Calculated properties

compound & case & functional & remark & ΔE$_B$(O 1s) averaged over the 5 sites with a first coordination shell of 1 In and 2 Ga, measured from the mean O value in the film without defects [eV] & O 1s XPS binding-energy shift from the element's average in the defect-free film (mean over the 7 sites with a bonding environment of 1 In, 1 Ga and 1 Zn) [eV] \\
\hline
amorphous InGaZnO4 of low density (5.24 g/cm³) & O atom (of those within 4 Å) whose 1s level changes most at an O vacancy (charge 0) & LAK ΔSCF on r2SCAN geometries & not checked against measurements; a learned potential made the glass; some sites aren't minima in HSE06; some sites include a lasting rearrangement of the glass & 0.10 & -0.35 \\